- β-Si3N4(0001) with 6.0 OH and 6.0 NH per nm², surface O atom (bonded to Si, and to Si of the adsorbate; accepting an H bond from N; level with the adsorbate-free surface's top heavy atom) beside intact adsorbed Si2Cl6, coverage 0.67 per nm²: r2SCAN+rVV10 (remark: the surface is metastable, as it has a lower form; partly dissociated, with a bond stretched by over 18%; a bond of the surface opens) oxygen–silicon bond length 1.64 angstrom, d(O–Si_ads) 1.65 angstrom, H-to-acceptor distance in the hydrogen bond received from nitrogen 1.93 angstrom
- saddle-point configuration for an inward F hop at the (Si,Ti)-terminated TiSi(210) surface, axes b < c < a, the most weakly bound atom of an adsorbed layer of 10.3 F atoms/nm² (10 per cell), with the others left on the surface, between its most stable site on the surface and that up to 2.15 Å deep: rev-vdW-DF2 F height above the topmost atoms of the clean surface -1.71 angstrom, d_min(F–Si) 2.10 angstrom, d_min(F–Ti) 2.13 angstrom, nearest-neighbor F–F distance between this atom and the rest of the layer 3.87 angstrom, q_Bader(F) -0.90 e
- the reaction CH3CHOH* → CH3CHO* + H* on Pt(111): rev-vdW-DF2 O-H bond length in the transition state (breaking bond) 1.24 angstrom, modulus of the imaginary harmonic frequency of the transition structure on a rigid slab 634 1/cm, net adsorbate charge at the transition state from Bader analysis 0.48 e, ZPE difference between transition state and initial state -0.20 eV
- amorphous In-Ga-Zn oxide (In:Ga:Zn = 1:3:6), O atom (bonded to 1 Ga and 2 Zn at 1.80 to 1.99 Å), defect-free, quenched sample 7: HSE06 on r2SCAN geometries (remark: such values missed their lab check; a learned potential made the glass) oxygen-17 quadrupolar coupling C_Q 3.77 MHz
- amorphous In-Zn-O with In:Zn = 2:1, In atom (bonded to 5 O at 2.07 to 2.16 Å), quenched, defect-free, sample ID 4: DFT-r2SCAN (remark: such values missed their lab check, which had only other elements; a learned potential made the glass) ¹¹⁵In nuclear quadrupole coupling constant (C_Q) 188 MHz, asymmetry parameter η of the electric field gradient tensor 0.17
- unsupported single-layer h-BN containing one B monovacancy (V_B) with a single Si atom on it, at the penetration transition state: HSE06-D3(BJ) on r2SCAN+rVV10 geometries net magnetic moment 1 μ_B, calculated E_gap(Γ) for a sheet supercell of 71 atoms 0.57 eV
- SiF₂NH(SiH₂NH) ring (cluster model of silicon nitride) + F⁻ in water, cleavage of the Si-N bond of SiF₂-NH, 1 M etchant, 3 more waters treated explicitly, associative channel: ωB97M-V/C-PCM//B3LYP-D4 (remark: this method missed its lab check; no saddle was found, so a constrained structure stands in for it) Gibbs energy ΔG of the Si–N bond-breaking transition state TS3 at 25 °C referenced to infinitely separated reactants 2.8 kJ mol⁻¹
- (OH + H)/AlN(101̄0) (1 OH per top Al site, 1 H per top N site), etch step *Al + *OH + HF(g) + HF(g) → *Al-F + HF(g) + H2O(g) (HF turning OH into H2O, with a second HF as the proton's relay), 0.93 nm² surface cell: r2SCAN+rVV10 (remark: the surface is metastable, as it has a lower form; charges from the smooth valence density) atoms-in-molecules charge on the reacting oxygen atom in the transition structure -1.47 e